Simulation summary

RbLaAl2As2 [Pm] by HSE06@PBE (remark: doubtful: the step to a band edge, which was taken from another method's bands, may not hold here) -> calculated smallest direct gap 0.453 eV
BaSrHf2O6 [P4/mmm], +3% equibiaxial strain in (110) by DFT (PBE) -> calculated smallest direct gap 3.537 eV
Li6ZnO4 [P4_2/nmc], +0.5% equibiaxial strain in (001) by HSE06@PBE -> calculated smallest direct gap 5.261 eV
HfO2 [Pa-3] by rSCAN -> calculated smallest direct gap 5.006 eV; vs experiment: HfO2 (phase not stated): smallest direct gap 5.9 eV
HfTi3O8 [C222] by HSE06 hybrid DFT -> calculated smallest direct gap 3.831 eV
SrAl2TiO6 [R32], under 5 GPa pressure by HSE06 hybrid DFT -> calculated smallest direct gap 3.176 eV
Al2PAs [P-4m2], +2% uniaxial strain along [110] by GW (G0W0 from PBEsol) -> calculated smallest direct gap 1.969 eV
ZrS2 [P-3m1] by LAK -> calculated smallest direct gap 1.881 eV
willemite-II Si3N4 [I-43d], under 10 GPa pressure by HSE06@PBE -> calculated smallest direct gap 5.816 eV; vs experiment: Si3N4 (c (cubic), Fd-3m) at ambient pressure: band gap 4.8 eV
Ga5AlN6 [P3m1] by r2SCAN meta-GGA -> calculated smallest direct gap 2.388 eV
TlSe-type InGaSe2 [I4/mcm], +1.5% equibiaxial strain in (110) by HSE06 hybrid DFT -> calculated smallest direct gap 0.388 eV
HgCdSeTe [R3m], on the lattice of HgZnSeTe by PBE0 -> calculated smallest direct gap 1.063 eV
Mg5ZnO6 [Cmmm] by r2SCAN meta-GGA -> calculated smallest direct gap 4.686 eV
pre-perovskite PbTiO3 [I4/m], -1.5% biaxial strain in the (001) plane by DFT (PBE) -> calculated smallest direct gap 2.312 eV
Ga2AlBP4 [Pm], -4.5% equibiaxial strain in (001) by RPBE+D3 (remark: doubtful: the gap is so narrow that the bands may be crossed or inverted) -> calculated smallest direct gap 0.354 eV
Na2Pd3Se4 [Fddd] by PBEsol0 -> calculated smallest direct gap 2.035 eV